Calculated properties

bare Cu(111) versus α-cristobalite SiO2(101) with 4.9 Cl per nm², initial uptake of HfCl4 with no inhibitor, precursor at 10 Pa | transition-state theory on optB88-vdW//r²SCAN+rVV10 (no better than guessing on published processes) (remark: r2SCAN+rVV10 missed its lab check on sticking probabilities; first steps on ideal surfaces, not a film's selectivity; the limits are for a further step that takes 1 s or no time; this approach missed its lab check on selectivity) | lower limit of log10 of the uptake rate on Cu(111) over that on chlorinated cristobalite (150 °C): 21.3 | lower limit of log10 of the uptake rate on Cu(111) over that on chlorinated cristobalite (250 °C): 15.1 | lower limit of log10 of the uptake rate on Cu(111) over that on chlorinated cristobalite (350 °C): 10.9 | upper limit of log10 of the uptake rate on Cu(111) over that on chlorinated cristobalite (150 °C): 35.3 | upper limit of log10 of the uptake rate on Cu(111) over that on chlorinated cristobalite (250 °C): 31.8 | upper limit of log10 of the uptake rate on Cu(111) over that on chlorinated cristobalite (350 °C): 29.4